Simulation summary

| crystal | system | method | remark | stable charge with the Fermi level at the VBM of amorphous HfO2 [e] | stable charge with the Fermi level at the CBM of amorphous HfO2 [e] |
|---|---|---|---|---|---|
| an O vacancy with added H near the interface of amorphous HfO2 on amorphous SiO2 | 1.5 Å into the amorphous SiO2 from interface 1 | r²SCAN | one site in one model; shallow levels aren't counted; the passivant doesn't stay bonded at the defect; the defect moves or rebonds away from this site; includes a wider rearrangement of the stack; its depth differs with its charge | 3 | -1 |